Computed values

Formula & Case & Method & Remark & Bader charge on the Tl atom [e] & Total spin moment M$_{tot}$ [Bohr magnetons] \\
\hline
an extra Tl atom in porous organosilicate glass (SiCOH) with two methyl groups to three Si & charge 0, mean over cells' lowest sites & r2SCAN & the glass is a bond-switching model & 0.11 & 1 \\